Calculated properties

Task: estimate the r2SCAN result for P at the Σ27(115)[11̄0] STGB in fcc Cu (Γ = 1/1.00 atoms/nm²) (remark: only its sign was checked against measurements).
Answer: solute-induced change in the work of separation per solute atom in the Rice-Wang model, lowest-energy site on either fracture surface (negative = embrittling) -1.06 eV and ΔW_sep per unit area with the solute on its preferred fracture surface, at the most stable site -0.17 J/m²

Task: estimate the PBEsol result for Zn at the [11̄0] Σ11 (113) symmetric tilt grain boundary in bcc Mo (Γ = 1/0.99 atoms/nm²) (remark: only its sign in r2SCAN was checked against measurements).
Answer: solute-induced change in the work of separation per solute atom in the Rice-Wang model, lowest-energy site on either fracture surface (negative = embrittling) -1.01 eV

Q: What does PBEsol give for interstitial B at the Σ3 (112)[11̄0] STGB in fluorite CoSi₂ (Γ = 1/1.04 atoms/nm²) (remark: not checked against measurements; it's nearly two separate defects in one place; the fracture surfaces are metastable)?
A: The Δ(2γ_int) per solute atom in the Rice-Wang model, solute in the as-cleaved position (negative = embrittling) is 0.63 eV.

Q: What does r2SCAN give for Ag located at the Σ5 (001) twist grain boundary of fcc Ir (Γ = 1/0.74 atoms/nm²) (remark: only its sign was checked against measurements)?
A: The solute-induced change in the work of separation per solute atom in the Rice-Wang model, lowest-energy site on either fracture surface (negative = embrittling) is -1.08 eV and the ΔW_sep per unit area with the solute on its preferred fracture surface, at the most stable site is -0.23 J/m².

Task: estimate the r2SCAN result for P_Mo at the coincidence interface of tetragonal MoSi₂(110) with elemental Ru(0001) (one impurity atom per 1.24 nm², near-coincidence match of 7:19 surface cells, in-plane rotation 4.2°, misfit accommodated by straining the ruthenium 1.6% and 1.3%) (remark: this method missed its lab check; an idealized interface, with no sites tried inside the Ru; the conductor would break within itself first).
Answer: solute-induced change in the work of separation per solute atom in the Rice-Wang model, solute on the Ru side after fracture (negative = embrittling) -3.01 eV and ΔW_sep per unit area, solute staying with the Ru slab on separation -0.39 J/m²

Task: estimate the RPBE result for S on the Mo site at the coincidence interface between tetragonal MoSi₂(110) and N-terminated TaN(0001) in the WC structure (1 solute per 0.71 nm², 4:9 surface unit cell match, twist angle 0.1°, TaN strain 2.8% and 2.5%) (remark: the same calculation in r2SCAN missed its lab check; an idealized interface, with no sites tried inside the TaN; the fracture surfaces are metastable).
Answer: Rice-Wang change in work of separation per solute atom, solute on the TaN fracture surface (negative if embrittling) -3.06 eV

Q: What does r2SCAN give for interstitial H at the (11-21) twin boundary in WC-type TaN (one solute atom per 0.66 nm²) (remark: not checked against measurements; the host has moments that may be an artifact)?
A: The Δ(2γ_int) per solute atom in the Rice-Wang model, solute in the as-cleaved position (negative = embrittling) is -1.59 eV, the change in the Griffith work of interfacial separation due to the solute (solute left at the site where cleavage finds it) is -0.39 J/m² and the interstitial-solute surface segregation energy, bulk TaN reference, as-cleaved solute position (negative for favorable segregation) is -1.75 eV.

Task: estimate the RPBE result for Mn-decorated (213̄1) twin boundary in hcp Ru (Γ = 1/0.93 atoms/nm²) (remark: only its sign in r2SCAN was checked against measurements).
Answer: solute-induced change in the work of separation per solute atom in the Rice-Wang model, lowest-energy site on either fracture surface (negative = embrittling) -0.51 eV